Au2Ag3Rb (space group P6/mmm, hexagonal), (21-30) surface plane by DFT-r2SCAN => work function 3.21 eV
beta-AgLi (space group Pm-3m, cubic), (211) surface plane by DFT-r2SCAN => work function 3.21 eV
AgMg3 (space group Pm-3m, cubic), (221) surface plane by DFT-PBEsol => work function 3.69 eV
Hf2YCaN4 (space group R-3m, rhombohedral), (01-15) surface plane by DFT-r2SCAN => work function 2.05 eV
dititanium carbide (Ti2C) (space group P42/mnm, tetragonal), (110) surface plane by DFT-r2SCAN => work function 3.48 eV
Tc3Mo2Nb (space group P-3m1, trigonal), (01-12) surface plane by r²SCAN+rVV10 => work function 4.10 eV
HoPdGa (space group Pnma), (210) surface by DFT-r2SCAN => work function 3.64 eV
CeMg2Si2-type Pd2BaAs2, (103) surface plane by DFT-r2SCAN => work function 3.47 eV
Sn2Mn3S2 (space group R-3m, rhombohedral), (0001) surface plane by DFT-r2SCAN => work function 4.69 eV
InIrMg (space group P42/mmc, tetragonal), (111) surface plane by DFT-r2SCAN => work function 4.10 eV
W4Ta5B2 (space group Cmmm, orthorhombic), (130) surface plane by DFT-r2SCAN => work function 4.09 eV
SnCuSc (space group F-43m, cubic), (110) surface plane by DFT-r2SCAN => work function 4.11 eV